First-principles data

At the r2SCAN meta-GGA level, Pd_i (q = 0) in NaPdPS4 (Fmmm) (28-atom cell) shows a largest shift of a host atom of 1.622 Å. According to r2SCAN meta-GGA, F_i (q = 0) in KBa2O6I (R-3) (30-atom cell) has a largest shift of a host atom of 0.626 Å.